[optB88-vdW//rev-vdW-DF2] reaction Si2Cl6* → 2 SiCl3* on Ni-terminated δ-Ni2Si(100) (axes b < a < c) precovered with 13.4 Si per nm², simulation cell of 1.05 nm² in the surface plane (remark: the same calculation in rev-vdW-DF2 missed its lab check on clean surfaces' barriers; a lower path, on which other bonds change too, may exist; only an estimate, as no saddle converged; it binds differently on the clean surface; the clean surface's value is doubtful): change in apparent activation energy relative to the clean surface, both measured from the gas phase = 0.81 eV
[RPBE + harmonic transition-state theory on rescaled r2SCAN geometries and vibrations] hexagonal tantalum disilicide (TaSi2) (No. 180), O hopping between interstitial positions, along [001], the slowest diffusion direction (remark: not checked against measurements; reaching this path from the most stable site may cost more): common logarithm of the diffusion constant in m² s⁻¹ at 100 °C = -13.8, common logarithm of the diffusion constant in m² s⁻¹ at 400 °C = -10.7, common logarithm of the diffusion constant in m² s⁻¹ at 800 °C = -9.2, diffusion activation energy Q (from the slope of the Arrhenius plot at 400 °C) = 0.52 eV, log₁₀ of the diffusivity prefactor in m²/s at 400 °C = -6.8
[rev-vdW-DF2] Ge(100)-(2×1), with one OH and one H on each dimer, and every OH on the same side of the row, band of the Ge-O stretch of O bonded to Ge and Mo (mixed with the Mo-O stretch of O bonded to Ge and Mo; one mode per cell) at the reacting site after the step O-H* + MoO2Cl2 → O-MoO2Cl* + HCl, 1.3 nm² cell (remark: not checked against measurements; the product may have lower forms): IR intensity per cell with the field normal to the surface = 0.9 km/mol
[r2SCAN ΔSCF on r2SCAN+rVV10 geometries] pristine aluminum (111) substrate, O atom (bonded to C and Si; O-C 1.47 Å, O-Si 1.66 Å) of intact adsorbed Si(OEt)4, surface concentration Γ = 0.91 nm⁻² (remark: not checked against measurements): initial-state part of the O 1s shift (relative to O bonded to C and Si in gaseous Si(OEt)4, after adding the adsorbate-free surface's work function) = 2.41 eV
[HSE06-D3(BJ)//r2SCAN+rVV10] OH-terminated α-cristobalite SiO2(101) with 4.9 OH nm⁻² as single silanols, reaction Ga-O-H* + SiMe3(NMe2) → Ga-O-SiMe3* + HNMe2 (next cycle's ligand exchange; following O-H* + GaMe3 → O-GaMe2* + CH4 and then O-GaMe2* + H2O → O-GaMe(OH)* + CH4 and then O-GaMe(OH)* + H2O → O-Ga(OH)2* + CH4; the grafted Ga is bonded to one O and one OH of the surface), periodic cell with a 1.63 nm² cross section (remark: the starting surface has a lower form): calculated band gap of the thin slab before the reaction step (surface states included) = 7.13 eV, E_HOMO (slab, vs. vacuum, before reaction) = -8.66 eV, energy of the slab's lowest unoccupied state relative to the vacuum level before reaction = -1.53 eV, calculated final-state band gap E_g of the thin slab (with surface states, without any gas-phase product) = 6.32 eV, highest occupied level of the slab relative to the vacuum level after the reaction and removal of any gaseous product = -7.68 eV, slab LUMO energy relative to vacuum after the reaction step (any gaseous product removed) = -1.36 eV
[r2SCAN-D4//ωB97X-D3(BJ)] gas-phase dissociation As(NHMe)3 → As(NHMe)2 + NHMe (remark: not checked against measurements): D_0 = 2.50 eV
[harmonic transition-state theory on optB88-vdW//rev-vdW-DF2] CH3CH2I* dissociation to CH2CH2I* and H* on the PhEt-covered Mo(110) surface (1.7 PhEt/nm²), 1.75 nm² cell, PhEt: ethylbenzene (remark: the same calculation in rev-vdW-DF2 missed its lab check on clean surfaces' barriers; the layer rearranges into a higher form than its reference, and a lower one may exist; the search may have missed a lower arrangement of the layer; any barrier to entering the layer is left out; the saddle is mainly another motion than the bond's breaking; may be too fast, as any rise to the separated fragments isn't counted; a reactant or product has no intact minimum; further bonds break past the saddle): log10 of the probability of reaction per impinging gas molecule at 300 °C, provided the layer does not block it = 0.0
[transition-state theory on RPBE with PBEsol's prefactor] a single Fe adatom on Rh(110) (remark: the same calculation in r2SCAN+rVV10 missed its lab check on barriers; the prefactor is assumed, and may be tenfold off): adatom-surface atom exchange rate per path at 25 °C = 8.8 s⁻¹, adatom-surface atom exchange rate per path at 100 °C = 1800 s⁻¹, adatom-surface atom exchange rate per path at 250 °C = 750000 s⁻¹, adatom-surface atom exchange rate per path at 400 °C = 2.1e+07 s⁻¹
[r2SCAN+rVV10//rev-vdW-DF2] reaction 2 Ni(CH2CHCH2)2(g) + 3 Al(CH3)3(g) → Ni2Al3(s) + 4 CH3CHCH2(g) + 13/4 C2H4(g) + 5/2 CH4(g) (remark: this method missed its lab check, putting depositions too far uphill): ΔE_rxn (electronic) = -4.65 eV, reaction Gibbs energy at 200 °C with all gaseous species at partial pressures of 1 bar = -7.01 eV, reaction Gibbs energy at 300 °C with all gaseous species at partial pressures of 1 bar = -7.52 eV, reaction Gibbs energy at 400 °C with all gaseous species at partial pressures of 1 bar = -8.01 eV
[r2SCAN on r2SCAN+rVV10 geometries] hydroxylated (0001) slab of hexagonal La2O3 (OH coverage: 10.0 nm⁻²), F atom (bonded to C; one of 6 alike) of intact adsorbed hexafluoroacetylacetone (enol), surface concentration Γ = 0.83 nm⁻² (remark: one of several forms of this termination; the surface is metastable, as it has a lower form; a bond of the surface opens): ground-state QTAIM charge of F = -0.66 e, spread of initial-state F 1s binding-energy shifts over like sites (maximum minus minimum) = 0.33 eV
[PBEsol] Cu substituting for Al at the Σ5 (210)[001] symmetric tilt grain boundary in RuAl with the CsCl structure, Γ = 1/1.19 atoms/nm² (remark: not checked against measurements): solute segregation energy to the energetically preferred site from a substitutional site in bulk RuAl (negative if bound) = -0.53 eV
[r2SCAN] amorphous In-Ga-Zn oxide (In:Ga:Zn = 1:4:1), O atom (bonded to 3 Ga; to 1 In, 2 Ga and 1 Zn without the defect; 3.70 Å from the defect) at an O vacancy (charge +2; the missing O was bonded to 1 In, 1 Ga and 1 Zn; nearest metals Ga at 2.0 Å, Zn at 2.3 Å, In at 2.8 Å, Ga at 3.1 Å and Zn at 3.1 Å) (remark: such values missed their lab check; a learned potential made the glass; includes a lasting rearrangement of the glass): ¹⁷O quadrupole coupling C_Q (eQV_zz/h) = 4.16 MHz, quadrupolar asymmetry parameter η_Q = 0.51